{"formula": "tetragonal Sr2InPO6", "sg": "P4/mmm, no. 123", "xc": "HSE06", "computed minimum direct band gap [eV]": 3.465}
{"formula": "monoclinic SnPbSeTe", "sg": "Pm, no. 6", "xc": "HSE06@PBE", "remark": "doubtful: the step to a band edge, which was taken from another method's bands, may not hold here", "computed minimum direct band gap [eV]": 0.395}
{"formula": "GeSe", "case": "isolated sheet, +1.2% uniaxial strain along the shortest lattice vector", "xc": "HSEsol", "computed minimum direct band gap [eV]": 1.221}
{"formula": "monoclinic Al2S3", "sg": "Cc, no. 9", "case": "-4.5% biaxial strain parallel to (001), zero out-of-plane strain", "xc": "PBE0@PBE", "computed minimum direct band gap [eV]": 4.580, "experimental value": "unstrained Al2S3 (P61): band gap 4.1 eV"}
{"formula": "rhombohedral ordered Ga0.5Al0.5As0.5Sb0.5", "sg": "R3m, no. 160", "case": "-3% equibiaxial strain in (0001)", "xc": "PBEsol", "remark": "doubtful: the gap is so narrow that the bands may be crossed or inverted", "computed minimum direct band gap [eV]": 0.438}
{"formula": "Ti4S4Te3Se", "case": "sheet", "xc": "HSEsol", "computed minimum direct band gap [eV]": 0.183}
{"formula": "tetragonal ordered Hf0.5Zr0.5SiO4", "sg": "I-4m2, no. 119", "xc": "PBE+U", "computed minimum direct band gap [eV]": 4.845}
{"formula": "monoclinic Cu2PbZrTe4", "sg": "Pm, no. 6", "xc": "HSEsol", "computed minimum direct band gap [eV]": 0.406}